First-principles data

* AlB2As3 (P-6m2): r2SCAN+D4 average DOS within approximately ±0.4 eV of the Fermi level 0.249 states/eV per atom